Calculated properties

| crystal | space group | functional | remark | result |
|---|---|---|---|---|
| Fm-3m RbH(100) on P63/mmc MoSe2(0001) | - | r2SCAN+rVV10 with HSE06 band edges | - | Ev(RbH) - Ev(MoSe2) 0.479 eV; Ec(RbH) - Ec(MoSe2) 2.98 eV |
| monolayer MoSeTe stacked on monolayer WSTe | - | r2SCAN+rVV10 | - | binding energy per unit area 17.8 meV/Å²; interface spacing 3.99 Å; interface dipole barrier 0.0289 eV |
| I4mm Pb2ZrTiO6(110) [perovskite (100)]/P3_121 Te(10-10) heterostructure | - | r2SCAN+rVV10 with HSE06 band edges | - | Ev(Pb2ZrTiO6) - Ev(Te) -1.30 eV |
| Fe5Ni4 | I4/mmm | DFT (r2SCAN) | - | largest local moment 3.00 μ_B; saturation magnetisation μ_0M_s 1.946 T; modulus of the electron spin polarization P(EF) 32 %; energy gain of the FM state over the most stable alternative spin configuration 103 meV per magnetic atom |
| Pmmn Cu3Sn(100) on Pmc21 ScAlN2(010) [wurtzite (10-10)] | - | r2SCAN+rVV10 | this method failed a lab check: work of separation | interface separation energy 1.79 J/m2 |
| Fm-3m CaF2(110)/Fd-3m Ca2Ta2O7(110) junction | - | r2SCAN+rVV10 | - | interface separation energy 1.03 J/m2; shortest distance across the interface 2.10 Å; potential step due to the interface dipole -0.966 eV |
| Bi(0001) on TiC(001) (rock salt structure) | - | r2SCAN+rVV10 | - | work of interfacial separation per unit area 0.630 J/m2; adhesion energy Wad (capped at twice the metal's surface energy) 0.622 J/m2; equilibrium interface separation deq 2.70 Å |
| Fm-3m SnF3(111)/P6_3/mmc MoTe2(0001) junction | - | r2SCAN+rVV10 | - | interface separation energy 0.180 J/m2; shortest distance across the interface 3.42 Å; potential step due to the interface dipole 0.263 eV |